[BLYP] orthorhombic ScRhSi3 [#65]: density of states within about 0.4 eV of the Fermi level = 0.446 states/eV per atom
[r2SCAN meta-GGA] Sc2C [P-3m1], Ag substituting for Sc, 25% Ag: density of states within about 0.4 eV of the Fermi level = 0.628 states/eV per atom
[HSE06 hybrid DFT] monoclinic Sc3Pt2Al [#12], Cd atom occupying an Al lattice site (Cd_{Al}), 1 of 6 replaced: density of states within about 0.4 eV of the Fermi level = 0.482 states/eV per atom
[HSE06 hybrid DFT] Sr2Rh4CuSb3 [P-4m2], neutral Kr interstitial, 30-atom cell: density of states within about 0.4 eV of the Fermi level = 0.485 states/eV per atom
[optB88-vdW] cubic Pa3P4 [#220]: density of states within about 0.4 eV of the Fermi level = 1.448 states/eV per atom
[HSE06 hybrid DFT] rhombohedral Mg2ScTi3S8 [#166], neutral antisite Sc on the Ti sublattice (Sc_{Ti}), periodic cell with 28 atoms: density of states within about 0.4 eV of the Fermi level = 0.361 states/eV per atom
[r2SCAN meta-GGA] trigonal Ti5MoC4Si2 [#156]: density of states within about 0.4 eV of the Fermi level = 0.299 states/eV per atom
[rVV10] rhombohedral Mn2Ni3Ge [#166]: density of states within about 0.4 eV of the Fermi level = 0.711 states/eV per atom, spin polarisation near the Fermi level = -25.42 %, largest spin moment on one atom = 3.532 μB
[r2SCAN+D3(BJ)] Hf2ZrNb2S10 [P3m1], Bi substituting for Nb (site 1 of 2), 1 in 6: density of states within about 0.4 eV of the Fermi level = 0.336 states/eV per atom
[HSE12s] monoclinic PdAu2Sn2 [#15]: density of states within about 0.4 eV of the Fermi level = 0.306 states/eV per atom
[DFT (PBEsol)] tetragonal Ni15Sn4Sb [#123], Zn atom occupying a Ni lattice site (Zn_{Ni}) (site 5 of 6), Zn doping level: 3.33% (remark: doubtful: the average over energy may be far from the value at the Fermi level itself, and can even change the other way): density of states within about 0.4 eV of the Fermi level = 0.627 states/eV per atom
[DFT (PBEsol)] orthorhombic SrAg5Al7 [#44], Pd atom occupying an Ag lattice site (Pd_{Ag}) (12-fold site), Pd doping level: 10%: density of states within about 0.4 eV of the Fermi level = 0.272 states/eV per atom
[HSE06 hybrid DFT] CaNiRuGe2 [I-4m2]: density of states within about 0.4 eV of the Fermi level = 0.266 states/eV per atom
[r2SCAN meta-GGA] tetragonal YTi2Rh2 [#139], neutral vacant Rh site (Va_{Rh}), periodic cell with 25 atoms: density of states within about 0.4 eV of the Fermi level = 0.997 states/eV per atom
[HSE06 hybrid DFT] orthorhombic Au8CuSn2 [#71], neutral vacant Au site (Va_{Au}) (10-fold site), periodic cell with 33 atoms: density of states within about 0.4 eV of the Fermi level = 0.270 states/eV per atom
[r2SCAN meta-GGA] antiperovskite Ti3TlC: density of states within about 0.4 eV of the Fermi level = 0.741 states/eV per atom, shear modulus (Hill average) = 87.65 GPa, Young's modulus (Hill average) = 221.8 GPa, elastic constant C11 = 296.4 GPa, elastic constant C12 = 87.90 GPa, elastic constant C44 = 78.03 GPa
[r2SCAN meta-GGA] Rb2NbCl6 [Fm-3m], neutral Nb interstitial, 36-atom cell: density of states within about 0.4 eV of the Fermi level = 0.737 states/eV per atom
[DFT (PBEsol)] Nb2CoRuAl [C2/c]: density of states within about 0.4 eV of the Fermi level = 0.898 states/eV per atom, highest zone-centre vibration of the computed cell = 414.6 cm⁻¹, energy of mixing from Nb2Co2Al and Nb2Ru2Al in the Immm structure = -2.806 meV/atom
[DFT (PBEsol)] tetragonal BaAgO2 [#123], neutral vacant Ba site (Va_{Ba}), periodic cell with 32 atoms: density of states within about 0.4 eV of the Fermi level = 0.536 states/eV per atom
[HSE06 hybrid DFT] tetragonal HfTaV2Ge2 [#99]: density of states within about 0.4 eV of the Fermi level = 0.307 states/eV per atom
[DFT (PBEsol)] tetragonal YGa5Al [#123], neutral native Ga interstitial (Ga_{i}), periodic cell with 28 atoms: density of states within about 0.4 eV of the Fermi level = 0.384 states/eV per atom
[N12] LaY3As4 [Cmmm]: density of states within about 0.4 eV of the Fermi level = 0.146 states/eV per atom
[DFT (PBEsol)] tetragonal CaLaAg4Si4 [#123], As atom occupying a Si lattice site (As_{Si}) (site 1 of 2), 1 of 16 replaced: density of states within about 0.4 eV of the Fermi level = 0.269 states/eV per atom
[HSE06 hybrid DFT] Lu4SeS3 [Pm-3m]: density of states within about 0.4 eV of the Fermi level = 0.342 states/eV per atom, shear modulus (Hill average) = 38.79 GPa, Young's modulus (Hill average) = 103.4 GPa, energy of mixing from LuS and LuSe in the Fm-3m structure = 22.07 meV/atom, Poisson's ratio (Hill average) = 0.333, longitudinal speed of sound in a polycrystal = 4.148 km/s
[r2SCAN+SOC] Heusler VNi2Al, Zn atom occupying an Al lattice site (Zn_{Al}), 1 of 8 replaced: density of states within about 0.4 eV of the Fermi level = 0.927 states/eV per atom
[HSE06 hybrid DFT] tetragonal Co2Ni3Si10 [#139], Sb atom occupying a Si lattice site (Sb_{Si}) (site 3 of 3), Sb doping level: 5%: density of states within about 0.4 eV of the Fermi level = 0.126 states/eV per atom
[MS1] Y10In3Sn3 [P-62m], neutral Y vacancy (next to 3 In, 3 Sn and 2 Y), 32-atom cell: density of states within about 0.4 eV of the Fermi level = 0.909 states/eV per atom
[HSE06 hybrid DFT] tetragonal MgLa2Ni4Ge3 [#115], neutral vacant Ge site (Va_{Ge}) (4-fold site), periodic cell with 30 atoms: density of states within about 0.4 eV of the Fermi level = 0.539 states/eV per atom
[DFT-LDA] monoclinic La3Zn8In3 [#12], Ga atom occupying an In lattice site (Ga_{In}) (8-fold site), 1 of 6 replaced: density of states within about 0.4 eV of the Fermi level = 0.519 states/eV per atom
[DFT (PBEsol)] Mn3Co8Si5 [Pm-3m], neutral Co vacancy, 32-atom cell: density of states within about 0.4 eV of the Fermi level = 0.377 states/eV per atom, spin polarisation near the Fermi level = 44.87 %, net spin moment of the cell = 31 μB, largest spin moment on one atom = 3.065 μB
[r2SCAN+rVV10] Mn3Fe3Ge2 [P-6m2]: density of states within about 0.4 eV of the Fermi level = 0.726 states/eV per atom, spin polarisation near the Fermi level = -33.94 %, largest spin moment on one atom = 3.412 μB
[MS-PBEl] rhombohedral SrPtAuIn [#160]: density of states within about 0.4 eV of the Fermi level = 0.397 states/eV per atom